Task: estimate the r²SCAN result for CaScS2 (R-3m).
Answer: bulk modulus K 82 GPa

Q: What does GGA-PBEsol give for Pb₂SnZn₃As₃Sb₃ (No. 8)?
A: The bulk modulus K is 47 GPa.